We ran MACE-MPA-0 (machine-learned potential) on orthorhombic GaBAsSb in Pmm2 (remark: doubtful: it relaxed to a cell whose proportions differ from the given one's by over 8%) and found that its lowest optical phonon at the zone centre (negative if imaginary) is 78.47 cm⁻¹.